We ran DFT (r2SCAN) on a (113)-oriented surface of Ni8Co3 in No. 12 and found that its WF is 4.95 eV.
When a (110)-oriented surface of Al3Co3Si4 in No. 229 (no spin) is calculated with DFT (r2SCAN), the WF is 4.43 eV.